Computed values

Compound	Space group	Case	Functional	E_vac − EF [eV]
Ta5W4Al (101)	P4/mmm	t_film = 9.6 Å	HSE12s	3.91
arsenopyrite-type IrN2 (001)	-	t_film = 9.3 Å	GGA-PBEsol	5.08
TaNb4Si3 (101)	I4/mcm	t_film = 9.0 Å	r²SCAN	3.97
Pt3Zn2 (110)	P4/mmm	t_film = 7.9 Å	BEEF-vdW	5.14
Hf3Si (100)	I4/mmm	t_film = 6.2 Å	GGA-PBEsol	3.99
ordered LaIn0.5Ga0.5 (110)	Fm-3m	t_film = 16.2 Å	HSE12	3.00
ScRuIn	-	film, in (10-10) orientation,, ~11 Å thick, indexed on the ordered crystal's axes	GGA-PBEsol	4.28
TiTaB3	Cmcm	(001) surface, 9.2 Å film	r²SCAN	4.27